DFT results

At the r2SCAN+rVV10 level, an inhibitor layer of pentanenitrile (bound by BuCN → C5H8N* + ½ H2) on bare (110) face of tungsten (1.48 nm² supercell, coverage of 0.7 molecules/nm²) shows a fraction of surface area covered by the molecules' vdW spheres of 0.23, a diameter of the widest gap between adsorbed molecules of 8.4 Å and a mean thickness of the molecular layer, from the surface to each molecule's top atom of 4.1 Å.

At the r2SCAN+rVV10 level, an inhibitor layer of butanethiol (bound by BuSH → C4H9S* + H*) on clean (001) surface of C54-TiSi2 (1.57 nm² supercell, coverage of 0.6 molecules/nm²) (remark: the slab has a lower form) shows a fraction of surface area covered by the molecules' vdW spheres of 0.25, a diameter of the widest gap between adsorbed molecules of 8.8 Å and a mean thickness of the molecular layer, from the surface to each molecule's top atom of 4.9 Å.

According to r2SCAN+rVV10, an inhibitor layer of butanoic acid (bound by nPrCOOH + OH* → C4H7O2* + H2O) on OH-terminated amorphous Al2O3 (7.2 OH nm⁻²) (1.11 nm² supercell, coverage of 0.9 molecules/nm²) (remark: one patch of a glass that a learned potential made; the slab has a lower form) has a fraction of surface area covered by the molecules' vdW spheres of 0.25, a diameter of the widest gap between adsorbed molecules of 8.4 Å and a mean thickness of the molecular layer, from the surface to each molecule's top atom of 2.8 Å.

According to r2SCAN+rVV10, an inhibitor layer of aniline (bound by aniline + OH* → C6H6N* + H2O) on Cu2O(100) with 5.6 bridging OH per nm² (a model of copper's native oxide) (1.43 nm² cell, 0.7 molecules per nm²) has a fraction of surface area covered by the molecules' vdW spheres of 0.23, a diameter of the widest gap between adsorbed molecules of 10.0 Å and a mean thickness of the molecular layer, from the surface to each molecule's top atom of 3.8 Å.

At the r2SCAN+rVV10 level, an inhibitor layer of aniline (bound by aniline → C6H6N* + ½ H2) on bare Cu(100) (1.01 nm² cell, 1.0 molecules per nm²) shows a fraction of surface area covered by the molecules' vdW spheres of 0.37, a diameter of the widest gap between adsorbed molecules of 7.1 Å and a mean thickness of the molecular layer, from the surface to each molecule's top atom of 3.0 Å.

According to r2SCAN+rVV10, an inhibitor layer of 1-octanethiol (bound by OctSH → C8H17S* + ½ H2) on bare Mo(110) (1.54 nm² cell, 0.7 molecules per nm²) has a fraction of surface area covered by the molecules' vdW spheres of 0.33, a diameter of the widest gap between adsorbed molecules of 8.8 Å and a mean thickness of the molecular layer, from the surface to each molecule's top atom of 4.9 Å.

At the r2SCAN+rVV10 level, an inhibitor layer of phenylphosphonic acid (bound by PhPO3H2 + OH* → PC6H6O3* + H2O) on OH-terminated amorphous SiO2 (4.1 OH nm⁻²) (1.45 nm² supercell, coverage of 0.7 molecules/nm²) (remark: one patch of a glass that a learned potential made; the slab has a lower form) shows a fraction of surface area covered by the molecules' vdW spheres of 0.25, a diameter of the widest gap between adsorbed molecules of 9.1 Å and a mean thickness of the molecular layer, from the surface to each molecule's top atom of 4.9 Å.

According to r2SCAN+rVV10, an inhibitor layer of CF3COOH (bound by CF3COOH → C2O2F3* + ½ H2) on bare TiN(100) (1.78 nm² cell, 0.6 molecules per nm²) has a fraction of surface area covered by the molecules' vdW spheres of 0.10, a diameter of the widest gap between adsorbed molecules of 13.7 Å and a mean thickness of the molecular layer, from the surface to each molecule's top atom of 4.7 Å.

At the r2SCAN+rVV10 level, an inhibitor layer of trimethoxy(propyl)silane (bound by Si(nPr)(OMe)3 + H* → SiC5H13O2* + CH4O) on OH-terminated amorphous TiO2 (4.1 OH nm⁻²) (1.46 nm² supercell, coverage of 0.7 molecules/nm²) (remark: one patch of a glass that a learned potential made; sensitive to the site) shows a fraction of surface area covered by the molecules' vdW spheres of 0.31, a diameter of the widest gap between adsorbed molecules of 7.4 Å and a mean thickness of the molecular layer, from the surface to each molecule's top atom of 3.4 Å.

At the r2SCAN+rVV10 level, an inhibitor layer of trimethoxy(propyl)silane (bound by Si(nPr)(OMe)3 → SiC6H15O3* + ½ H2) on bare (0001) face of ruthenium (1.57 nm² supercell, coverage of 0.6 molecules/nm²) shows a fraction of surface area covered by the molecules' vdW spheres of 0.33, a diameter of the widest gap between adsorbed molecules of 7.5 Å and a mean thickness of the molecular layer, from the surface to each molecule's top atom of 6.3 Å.

According to r2SCAN+rVV10, an inhibitor layer of octylphosphonic acid (bound by OctPO3H2 + NH2* → PC8H18O3* + NH3) on NH2/NH-terminated amorphous Si3N4 (4.3 NH2/nm², 4.3 NH/nm²) (1.16 nm² supercell, coverage of 0.9 molecules/nm²) (remark: one patch of a glass that a learned potential made; the slab has a lower form) has a fraction of surface area covered by the molecules' vdW spheres of 0.54, a diameter of the widest gap between adsorbed molecules of 4.3 Å and a mean thickness of the molecular layer, from the surface to each molecule's top atom of 4.0 Å.

At the r2SCAN+rVV10 level, an inhibitor layer of 3-hexyne (bound by hexyne + H* → C6H11*) on OH-terminated amorphous Ta2O5 (4.7 OH nm⁻²) (1.27 nm² supercell, coverage of 0.8 molecules/nm²) (remark: one patch of a glass that a learned potential made; the slab has a lower form; this layer may not form) shows a fraction of surface area covered by the molecules' vdW spheres of 0.29, a diameter of the widest gap between adsorbed molecules of 7.2 Å and a mean thickness of the molecular layer, from the surface to each molecule's top atom of 1.6 Å.